Calculated properties

With our DFT code (PBE), we obtain for the TiN metal gate on 2.8 nm of HfO2 over 0.7 nm of SiO2 with 1 aluminum atom(s) in the capping plane and with 3 oxygen-plane and 4 contact-plane sites vacant a threshold voltage of 0.133 V, a log10 of the gate leakage of -7.57 A/cm², a channel charge of 7.41 10¹²/cm², an effective work function of 4.35 eV and a work of separation of 9.30 J/m².

Calculations on the TiC metal gate on 2.8 nm HfO2 over 0.4 nm SiO2 (cap plane: 1 Sc, oxygen plane: 3 N, contact plane: 4 Ta) with our DFT code (PBE) yield a threshold voltage of -0.129 V, a channel charge of 14.6 10¹²/cm², an effective work function of 4.08 eV and a work of separation of 6.54 J/m².

With VASP (PBE), we obtain for WC on 2.6 nm HfO2 and 0.5 nm SiO2, cap plane with 1 Y, oxygen plane with 1 C a threshold voltage of 0.0582 V, a log10 of the gate leakage of -5.16 A/cm², a channel charge of 10.4 10¹²/cm² and an effective work function of 4.26 eV.

Calculations on the MoC/HfO2/SiO2 structure (t_HfO2 = 2.8 nm, t_SiO2 = 0.7 nm) whose cap, oxygen, contact and second planes respectively contain 1 Al, 3 vacant site(s), 4 vacant site(s) and 4 N with our DFT code (PBE) yield a threshold voltage of 0.268 V, a log10 of the gate leakage of -8.31 A/cm², a channel charge of 5.47 10¹²/cm², an effective work function of 4.49 eV and a work of separation of 8.30 J/m².

Calculations on HfN/HfO2/SiO2 MOS structure (t_HfO2 = 2.1 nm, t_SiO2 = 0.5 nm) with 3 O-plane N and 4 second-plane C with our DFT code (LDA) yield a threshold voltage of -0.264 V, a log10 of the gate leakage of -1.61 A/cm², a channel charge of 17.8 10¹²/cm², an effective work function of 3.93 eV and a work of separation of 8.79 J/m².